Computed values

Q: What does r²SCAN give for a neutral Al vacancy (site 3 of 4) in GaAl7N8 (Fmm2) (48-atom cell)?
A: The mean outward displacement of first-shell atoms from the defect site is 0.099 angstrom and the max. displacement of host atoms is 0.323 angstrom.